| Crystal | Symmetry | Case | Functional | Remark | Result |
|---|---|---|---|---|---|
| non-crystalline InGaZnO4 formed by cooling at 3 kelvin per picosecond | - | O atom (bonded to 2 Ga and 1 Zn at 1.81 to 2.01 Å), quenched, defect-free, sample ID 6 | HSE06 on r2SCAN geometries | such values missed their lab check; a learned potential made the glass | quadrupole coupling C_Q of ¹⁷O 5.39 MHz |
| hexagonal La2O3 | - | H–Ge defect pair (H_i–Ge_La), net charge +2 e | DFT-r2SCAN | - | Bader charge of La (one atom 4.0 Å from the defect's centre) 2.10 e; Bader charge of La (one atom 4.6 Å from the defect's centre) 2.11 e; Bader charge of La (mean over 2 atoms 4.7 Å from the defect's centre) 2.12 e |
| 2×2 adatom structure of clean Ge(111) | - | reaction PCl3(g) → PCl2* + Cl* (dissociative adsorption; PCl2 goes to the Ge adatom and Cl to the Ge rest atom) at an adatom and the nearest rest atom (bare Ge and bare Ge), 1.66 nm² slab cell | RPBE//r2SCAN+rVV10 | r2SCAN+rVV10 missed its lab check on barriers; a barrierless path may exist | activation barrier (from the adsorbed state) 0.43 eV; transition-state energy (relative to the separated reactants) 0.70 eV; reverse barrier 1.54 eV; overall barrier (largest rise from any state to a later one) 0.70 eV |
| NbSi2 | P6222 | interstitial Re atom (Re_i) | optB86b-vdW on r2SCAN geometries | not checked against measurements | solution energy (against bulk Re) 3.81 eV |
| monoclinic HfO2 | - | S–C defect pair (S_O–C_O), lowest formation energy configuration for each q | DFT-HSE06 | its two charges lie on unlike sites or axes; not checked against measurements | transition level above valence band (0/-2) 3.84 eV; pressure coefficient of the transition level's height above the valence band (0/-2) 16 meV/GPa; pressure coefficient of the transition level's depth below the conduction band (0/-2) -15 meV/GPa |
| monoclinic P21/c ZrO2 co-doped with La (3.12%) and V (3.12%) on the cation sublattice | - | zero stress, one Zr30LaVO64 special quasirandom structure (SQS) | DFT-HSE06 | not checked against measurements | shortest edge of the pseudocubic cell 5.164 Å; middle edge of the pseudocubic cell 5.182 Å; longest edge of the pseudocubic cell 5.370 Å |
| the reaction Ru(acac)2(CO)2* → Ru(CH3C(O)CHC(CH2)O)(acac)(CO)2* + H* on Ru(0001) precovered with 3.8 NH per nm² | - | 1.59 nm² cell, acac: acetylacetonate | RPBE//rev-vdW-DF2 | the reactant is unbound in this method, so this means little | activation barrier from the adsorbed reactant 0.21 eV |
| CH3OH adsorbed on Rh(211) precovered with 1.7 (Cp) per nm² | - | 1.78 nm² cell | rev-vdW-DF2 | this method missed its lab check on clean surfaces; the search may have missed a lower arrangement of the layer | adsorption energy (negative if bound) -0.71 eV |
| V_O–Cl complex near the Al2O3/cation-terminated In0.5Ga0.5As(001) interface | - | 0.1 Å beneath interface 1 in In0.5Ga0.5As, upper cation-terminated (001) In0.5Ga0.5As–Al2O3 interface | DFT-HSE06 | one site in one model; its depth differs with its charge | net spin moment (charge state -1) 0.00 μB; length of the Cl atom's shortest bond, to In (charge state -1) 2.623 Å; intrinsic atomic orbital (IAO) charge of the Cl atom (charge state -1) -0.40 e |
| borophosphosilicate glass (Si28B6P4O75, B:P:Si = 3:2:14) | - | reaction Si-O + HBr → Si-Br + H-O of one molecule with one Si-O bond, at one 1.6 Å bond picked for a low product, with the attacked Si bonded to 4 O, and the leaving O to 1 B and 1 Si at an angle of 140° to the bond, in the product | r2SCAN+rVV10 | the glass is a bond-switching model | Bader charge of the attacked Si 3.16 e; Bader charge of the leaving O -1.50 e; Bader charge of the molecule's Br -0.68 e; Bader charge of the transferred H 0.67 e |
| ordinary Si-Si bond with an additional fluorine atom close to the interface between SiO2 and Si0.75Ge0.25(001) coherently strained to Si | - | at a depth of 1.6 Å in the Si0.75Ge0.25 from interface 1 | HISS | one site in one model; not checked against measurements | passivation reaction energy (negative if exothermic) exchanging atoms with F2 molecules (Fermi level at mid-gap of Si0.75Ge0.25) -3.25 eV; passivation reaction energy (negative if exothermic) from HF, releasing 1/2 H2 (Fermi level at mid-gap of Si0.75Ge0.25) -0.21 eV |
| Y,Ce-codoped polar orthorhombic (Pca2_1) HfO2 with Y on 6.25% and Ce on 3.12% of the cation sites and compensating vacancies on 1.56% of the O sites | - | zero stress, single Hf29Y2CeO63 SQS, single domain, axis 1 ∥ long axis, axis 3 ∥ P (fluorite reference) | r2SCAN+rVV10 | not checked against measurements | elastic constant C44 89 GPa; elastic constant C55 86 GPa; elastic constant C66 120 GPa |
| amorphous Ga-Zn-O with Ga:Zn = 1:2 | - | Ga atom (bonded to 5 O; 3.73 Å from the defect) at interstitial H (charge -1; as H on metal; nearest metals Zn at 1.6 Å, Ga at 2.9 Å, Zn at 3.0 Å, Zn at 3.2 Å and Ga at 3.4 Å) | HSE06 on r2SCAN geometries | such values missed their lab check; a learned potential made the glass; usually not the lowest form at this charge | quadrupole coupling C_Q of ⁷¹Ga 20.9 MHz |
| non-crystalline In–Ga–Zn oxide with [In]:[Ga]:[Zn] = 2:3:1 | - | Zn atom (bonded to 4 O; 3.73 Å from the defect) at interstitial H (charge -1; as a hydroxyl; nearest metals Zn at 2.4 Å, Ga at 2.6 Å, In at 2.7 Å, In at 2.8 Å and Ga at 3.0 Å) | HSE06 on r2SCAN geometries | such values missed their lab check; a learned potential made the glass; it may ionize in a larger cell; metals trap two of the electrons, and in HSE06 such forms are almost never as stable as charge +1 | quadrupole coupling C_Q of ⁶⁷Zn 22.0 MHz |
| amorphous Si3N4 with 4.3 NH2 and 4.3 NH per nm² | - | etch step (*N)3Si(NH2) + HF(g) + HF(g) → (*N)3SiF + HF(g) + NH3(g) (HF replacing NH2, with a second HF as the proton's relay), Si site, starting Si-N bonds (Å): 1.73, 1.73, 1.79, 1.79, cell 1.16 nm² | r2SCAN+rVV10 | a proton is already shared or passed in the adsorbed state; one patch of a glass that a learned potential made; one site of one small amorphous model; the surface is metastable, as it has a lower form | zero-point correction to the co-adsorption energy of both molecules before reaction 0.19 eV |
| reaction SiCl4* → SiCl3* + Cl* on Si-terminated C54-TiSi2(111) precovered with 10.3 Cl per nm² | - | simulation cell of 1.36 nm² in the surface plane | harmonic transition-state theory on optB88-vdW//rev-vdW-DF2 | the same calculation in rev-vdW-DF2 missed its lab check on clean surfaces' barriers; the surface itself rearranges; the layer rearranges into a lower form than its reference; an adsorbed state may be short-lived; the layer has a lower arrangement that the search missed; the barrier may be too high, as the path starts above the reactants' lowest state; counts from the reactant's rearranged layer; the top may be too high, as its layer is in a higher form than the reactant's; may include a further rebuilding of the surface; the barrier may be too low, as DFT didn't follow the whole path; may be too fast, as any rise to the separated fragments isn't counted | log10 of the forward rate constant in s⁻¹ (200 °C) -10.0; log10 of the forward rate constant in s⁻¹ (300 °C) -6.0; log10 of the forward rate constant in s⁻¹ (400 °C) -3.1 |
| initially bare Mo(100), then modified (added N: 7.6 per nm²) | - | recoil ejection of N from the surface, kick along the outward normal to the N atom, which has 4 N-Mo bonds to the surface and lies 0.03 Å below the highest atom, 0.79 nm² cell at 0 K, one trajectory after a recoil of 7.563 eV | r2SCAN molecular dynamics | - | gain in potential energy (at 5.42 fs) 1.20 eV; gain in potential energy (at 11.67 fs) 3.42 eV; gain in potential energy (at 18.35 fs) 5.11 eV; gain in potential energy (at 29.52 fs) 6.23 eV; gain in potential energy (at 44.87 fs) 6.68 eV; gain in potential energy (at 64.52 fs) 6.84 eV |
| AlN, layered hexagonal, buckling suppressed by constraint, cation-site dopants Ca (8.33%) and Hf (8.33%) | - | pinned to the wurtzite polymorph's (0001) surface mesh, biaxial in-plane strain of +1%, cation disorder from a single Al40Ca4Hf4N48 SQS | r2SCAN+rVV10 | - | effective coordination number of Al 3.6; mean bond length of Al 1.862 Å; effective coordination number of Ca 4.7; mean bond length of Ca 2.177 Å; effective coordination number of Hf 4.5; mean bond length of Hf 2.045 Å |
| an O vacancy near the interface of SiO2 on the polar faces of 4H-SiC (model 3) | - | 4.4 Å into the amorphous SiO2 from interface 2, the C face, (000-1), of 4H-SiC against SiO2, at a site bonded to 2 Si | DFT-HSE06 | one site in one model; this method missed its lab check | isotropic Si-29 hyperfine coupling of the atom with the most spin (charge state +1) -1116.6 MHz |
| Si(110):H (1 H per top Si) + 4.8 HF/nm² | - | recoil ejection of F from the surface, primary knock-on atom F in the topmost position, 1 F–Si bond to the slab, directed along the normal toward vacuum, 1.25 nm² cell, 0 K | DFT-r2SCAN | this method missed its lab check on differences between elements' cohesive energies | frozen-atom removal energy (to take neutral F far away with every atom frozen) 6.70 eV |
| antipolar orthorhombic Pbca ZrO2 with a lanthanum cation fraction of 6.25% and a compensating oxygen-vacancy concentration of 1.56% of O sites | - | in-plane lattice fixed to the polar phase's (111) plane at 0% biaxial strain, most stable orientation of this phase, one Zr30La2O63 special quasirandom structure | r2SCAN+rVV10 | - | effective coordination number of La 6.6; mean bond length of La 2.393 Å; effective coordination number of Zr 6.7; mean bond length of Zr 2.148 Å; effective coordination number of O 3.4; mean bond length of O 2.152 Å |
| Ca/Sn co-substituted wurtzite AlN with cation-site fractions of 25% Ca and 25% Sn | - | zero stress, one Al24Ca12Sn12N48 special quasirandom structure (SQS) | DFT (LDA) | the gap is narrow, which makes responses unsure | static permittivity perpendicular to c (at fixed strain) 10.81; static permittivity along c (at fixed strain) 12.79 |
| Ti5Si3 | P63/mcm | interstitial Mg atom (Mg_i) | PBEsol on r2SCAN geometries | not checked against measurements | solution energy (against bulk Mg) 2.66 eV |
| bare (110)-oriented RuAl surface | - | ordered monolayer of the carboxylic acid C8H8O2 (R-COOH → RCOO* + ½ H2, R = benzyl) | r2SCAN+rVV10 on rev-vdW-DF2 geometries | this kind of calculation missed its lab check; r2SCAN+rVV10's magnetism here may be an artefact; at one density or more, a ring has leant over, and binds through its carbons | packing density with the lowest energy per molecule (out of 3.19 and 3.99) 3.19 molecules/nm² |
| beta-Ga2O3 | - | Zr–Li defect pair (Zr_Ga–Li_Ga), charge 0, spin 1/2, on the Ga site with 4 O at a mean 1.84 Å and the Ga site with 6 O at a mean 2.00 Å, about C1 symmetry, nucleus: O with 2 Ga at 1.89 to 2.00 Å and 1 Li at 1.94 Å, with the most spin | DFT-HSE06 | - | isotropic ¹⁷O hyperfine coupling a -60.5 MHz; axial ¹⁷O hyperfine coupling b (A∥ = a + 2b) -126 MHz; quadrupole coupling eQVzz/h of ¹⁷O -12.4 MHz; field-gradient asymmetry η 0.54; net spin on the atom (in its Voronoi cell) 0.825 electrons; net s spin on the atom (in its PAW sphere) 0.013 electrons |
| AlN | P63mc | recoiling Al atom, wurtzite structure, bonded to 4 N, 192-atom cell at 0 K, kicked along [-0.52 1 -0.48 0.13], 41° from pointing at a bonded neighbour, on a line that passes 0.4 Å from the Al atom 3.1 Å ahead, one trajectory after a recoil of 61.6 eV | r2SCAN molecular dynamics | - | potential energy over the perfect crystal's (at 3.22 fs) 5.00 eV; potential energy over the perfect crystal's (at 4.86 fs) 9.63 eV; potential energy over the perfect crystal's (at 7.16 fs) 13.53 eV; potential energy over the perfect crystal's (at 10.94 fs) 23.35 eV; potential energy over the perfect crystal's (at 16.42 fs) 27.19 eV; potential energy over the perfect crystal's (at 24.14 fs) 28.01 eV |
| bare Ni(111) | - | reaction Ti(NMe2)4 → Ti(NMe2)3* + NMe2* (dissociative adsorption), 0.83 nm² cell | RPBE//r2SCAN+rVV10 | r2SCAN+rVV10 missed its lab check on barriers; crowded by its periodic images | activation barrier (from the adsorbed state) 0.43 eV; transition-state energy (relative to the separated reactants) 1.82 eV; reverse barrier 0.36 eV; overall barrier (largest rise from any state to a later one) 1.82 eV |
| TaC | Fm-3m | Sn diffusion by exchange with a vacancy, on the C sublattice, in a pair with one C vacancy | DFT-r2SCAN | not checked against measurements | solute-vacancy binding energy (positive if they attract) 0.32 eV |
| α-AlF3(01-12) at its fivefold-coordinated site | - | ligand transfer F* + AlCl(CH3)2 → Cl* + AlF(CH3)2, which hands Cl to a top Al atom (originally bonded to 5 F; already with 2 Cl in place of as many F), lateral cell area of 1.92 nm² | HSE06-D3(BJ)//r2SCAN+rVV10 | not checked against measurements | adsorption energy before reaction (negative if bound) -2.16 eV |
| bare (111)-oriented Ir | - | band of the bend of CH bonded to two C and Ru (the 6th highest in wavenumber of 6 such; 3 modes per cell) at the reacting site after the step RuCp2 → Ru(C5H5)* + C5H5*, lateral cell size 1.0 nm² | DFT-PBEsol | such values missed their lab check in r2SCAN+rVV10; the product may have lower forms | harmonic wavenumber (intensity-weighted mean) 773 cm-1 |
| reaction Al(N(CH3)2)2(Cp)* → Al(N(CH3)2)2* + (Cp)* on Al/Cu-terminated θ-CuAl2(101) | - | - | harmonic transition-state theory on optB88-vdW//rev-vdW-DF2 | the same calculation in rev-vdW-DF2 missed its lab check on barriers; the saddle has no imaginary mode on a rigid slab | log10 of the backward rate constant in s⁻¹ (300 °C, per site at unit coverages) 10.6; log10 of the reaction probability per collision from the gas (300 °C) 0.0 |
| amorphous In-Zn-O with In:Zn = 1:1 | - | O atom (neighbours In at 2.06 Å (which has 5 O), In at 2.08 Å (5 O), In at 2.17 Å (4 O); 2.54 Å from the defect) at interstitial H (charge -1; as H on metal; nearest metals In at 1.9 Å, Zn at 2.0 Å, In at 2.2 Å, In at 3.0 Å and In at 3.4 Å) | LAK ΔSCF on r2SCAN geometries | not checked against measurements; a learned potential made the glass; usually not the lowest form at this charge; includes a lasting rearrangement of the glass; without the cell's charged background, about 0.2 eV higher per unit of positive charge | core-level O 1s binding-energy shift (relative to its element's mean in the defect-free film) -0.32 eV |